First-principles data

When a surface O atom (bonded to 3 Hf, and to Si of the adsorbate; 1.4 Å below the adsorbate-free surface's top heavy atom) beside the adsorbed product of the step O-SiH2(NEt2)* + H2O → O-SiH2(OH)* + HNEt2 (earlier: SiH2(NEt2)2 binds at O-H and loses NEt2 as HNEt2) on hydroxylated monoclinic HfO2(-111), with 2.3 terminal OH and 2.3 bridging OH per nm² (coverage 0.76 per nm²) is calculated with r2SCAN+rVV10 (remark: the product may have lower forms), the smallest bonded O–Hf distance is 2.21 Å, the O-Hf bond length (max) is 2.34 Å and the surface–adsorbate O–Si bond length is 1.76 Å.